With ωB97X-D3(BJ), we obtain for the gas-phase proton-transfer reaction SiF2(OH)2 + H2O → SiF(OH)3 + HF a Si-F distance (reacting bond in the first reactant) of 1.58 Å, a Si-F Mayer bond order (reacting bond in the first reactant) of 1.16, a Hirshfeld charge on the Si in the first reactant of 0.62 e, a H-O distance (reacting bond in the second reactant) of 0.96 Å and a H-O Mayer bond order (reacting bond in the second reactant) of 1.00.